r²SCAN+rVV10 predicts that rhombohedral CdPoO3 [R-3] has a bulk modulus of 88 GPa.
r²SCAN predicts that ZrFeAs [Pnma] has a magnetic moment of 0.00 μB/atom.
HSE gives trigonal Lu2SeO6 [P321] a formation energy of -2.34 eV/atom.
r²SCAN+U+rVV10 predicts that tetragonal FeMoCl4 [I4/m] has a magnetic moment of 0.00 μB/atom.
r²SCAN+rVV10 predicts that orthorhombic LaCuO2Br [Cmcm] has a formation energy of -2.24 eV/atom.
HSE gives CaAl2ThO6 [Pmc21] a magnetic moment of 0.00 μB/atom.
r²SCAN predicts that rhombohedral Ni12Al [R-3] has a density of 8.76 g/cm³, an energy above competing phases of 19 meV/atom, a cohesive energy of 4.68 eV/atom and a states at Fermi level of 0.89 per eV per atom.
r²SCAN gives monoclinic Sr2Ru3O10 [C2/m] a formation energy of -1.64 eV/atom.
r²SCAN gives orthorhombic SrCuScS3 [Cmcm] a magnetic moment of 0.00 μB/atom.
r²SCAN+U+rVV10 gives CsTlCr2Cl6 [Cc] a largest atomic moment of 3.44 μB and a lead of parallel spins over the best other order of -17.7 meV per magnetic atom.
r²SCAN+U predicts that trigonal Ni5F12 [P312] has a largest atomic moment of 1.74 μB, a magnetisation of 0.00 T and a lead of parallel spins over the best other order of -20 meV per magnetic atom.
r²SCAN predicts that hexagonal BaPtSb [P63/mmc] has a volume of 29.9 Å³/atom.